Calculated properties

At the PET-OMat-S (machine-learned potential) level, Sn2Te (P63/mmc, No. 194) shows a bulk modulus B_0 of 40 GPa. At the DFT (PBEsol) level, Pd2Ni3In2 (C2/m) shows a bulk modulus B_0 of 166 GPa. At the PET-OMat-S (machine-learned potential) level, TiRuPd2Si5 (P3m1, No. 156) shows a bulk modulus B_0 of 147 GPa. At the MACE-MPA-0 (machine-learned potential) level, TiPt2Al (P4/mmm, No. 123) shows a bulk modulus B_0 of 201 GPa. According to DFT (PBEsol), NaScTe2 (R-3m, No. 166) has a bulk modulus B_0 of 35 GPa. At the PET-MAD-S 1.6 (machine-learned potential) level, Hf4GaGeB2 (P-6m2) (on the lattice of Hf4GaGeC2) shows a bulk modulus B_0 of 145 GPa. According to SevenNet-l3i5 (machine-learned potential), FeCo2Ni (P2/m, No. 10) has a bulk modulus B_0 of 157 GPa. According to MACE-MPA-0 (machine-learned potential), Ba2GeO2S2 (P21/m) has a bulk modulus B_0 of 37 GPa. According to r2SCAN meta-GGA, Rb2Sn3Te5 (C2/m, No. 12) has a bulk modulus B_0 of 17 GPa. At the DFT (PBEsol) level, Au2CoSn (P4/mmm, No. 123) shows a bulk modulus B_0 of 127 GPa. According to MACE-MPA-0 (machine-learned potential), Fe2Co5Zn (I4/mmm, No. 139) has a bulk modulus B_0 of 186 GPa. According to HSE06 hybrid DFT, SrPbBi2 (P4/mmm, No. 123) has a bulk modulus B_0 of 42 GPa.